DFT results

SnRb2Sb2Se6 (P-3, #147) by r2SCAN+rVV10 -> principal EFG component Vzz at the Rb site -1.80 ×10²¹ V/m², EFG asymmetry (Rb) 0.00, abs(CQ) for Rb 5.81 MHz, maximum rubidium nuclear quadrupole resonance (NQR) frequency 2.90 MHz, principal EFG component Vzz at the Sn site -1.24 ×10²¹ V/m², EFG asymmetry (Sn) 0.00
La2CuIn3 (Pmm2) by r2SCAN -> principal EFG component Vzz at the Cu site 7.08 ×10²¹ V/m², EFG asymmetry (Cu) 0.16, abs(CQ) for Cu 37.7 MHz, maximum copper nuclear quadrupole resonance (NQR) frequency 18.9 MHz
RbLaP2S6 (P21/c) by r2SCAN+rVV10 -> principal EFG component Vzz at the Rb site 1.91 ×10²¹ V/m², EFG asymmetry (Rb) 0.23, abs(CQ) for Rb 6.18 MHz, maximum rubidium nuclear quadrupole resonance (NQR) frequency 3.12 MHz, principal EFG component Vzz at the La site 3.85 ×10²¹ V/m², EFG asymmetry (La) 0.71
AlYLaGe (Amm2, #38) by r2SCAN -> principal EFG component Vzz at the Al site 1.57 ×10²¹ V/m², EFG asymmetry (Al) 0.98, abs(CQ) for Al 5.58 MHz, maximum aluminum nuclear quadrupole resonance (NQR) frequency 1.48 MHz, principal EFG component Vzz at the Ge site 2.89 ×10²¹ V/m², EFG asymmetry (Ge) 0.75
Ag5Cu (P4/mmm, #123) by r2SCAN -> principal EFG component Vzz at the Cu site -0.16 ×10²¹ V/m², EFG asymmetry (Cu) 0.00, abs(CQ) for Cu 0.827 MHz, maximum copper nuclear quadrupole resonance (NQR) frequency 0.413 MHz
ZnCuTiZr (Pma2, #28) by r2SCAN -> principal EFG component Vzz at the Zn site -1.59 ×10²¹ V/m², EFG asymmetry (Zn) 0.16, abs(CQ) for Zn 4.69 MHz, maximum zinc nuclear quadrupole resonance (NQR) frequency 1.40 MHz
MnO5S (Pnma, #62) by r2SCAN+U -> principal EFG component Vzz at the Mn site -17.9 ×10²¹ V/m², EFG asymmetry (Mn) 0.03, abs(CQ) for Mn 143 MHz, maximum manganese nuclear quadrupole resonance (NQR) frequency 42.8 MHz, principal EFG component Vzz at the S site 1.32 ×10²¹ V/m², EFG asymmetry (S) 0.57
Ag7Sc (Fm-3m, #225) by r2SCAN -> principal EFG component Vzz at the Sc site 0.00 ×10²¹ V/m²
Rb3CoC6N6 (P2_1/c, #14) by r2SCAN -> principal EFG component Vzz at the Co site -0.77 ×10²¹ V/m², EFG asymmetry (Co) 0.65, abs(CQ) for Co 7.85 MHz, maximum cobalt nuclear quadrupole resonance (NQR) frequency 1.61 MHz
BaRh2In2 (C2/m) by r2SCAN -> principal EFG component Vzz at the In site -8.81 ×10²¹ V/m², EFG asymmetry (In) 0.13, abs(CQ) for In 164 MHz, maximum indium nuclear quadrupole resonance (NQR) frequency 27.4 MHz
IrRh3Fe (P2_1/m, #11) by r2SCAN -> principal EFG component Vzz at the Fe site 0.84 ×10²¹ V/m², EFG asymmetry (Fe) 0.39
Ba2RhSn6 (P-3m1) by r2SCAN -> principal EFG component Vzz at the Sn site -13.4 ×10²¹ V/m², EFG asymmetry (Sn) 0.07